DFT results

Formula  Symmetry  Case  Functional  E_CBM − E(H⁺/H₂) at pH 7 (G0W0, vacuum energy scale) [eV]  O₂/H₂O redox energy at pH 7 relative to the G0W0 quasiparticle VBM [eV]  G0W0 min(HER margin, OER margin) at pH = 7 [eV]
Rb2B9C2N7 (100)  Amm2, orthorhombic  against: water  band alignment in G0W0 (on r2SCAN's bands)  4.84  -3.35  -3.35